DFT results

According to B3PW91, GaBP2 [P-4m2] (-1% biaxial strain in the (001) plane) has a calculated direct gap Eg,dir of 1.951 eV.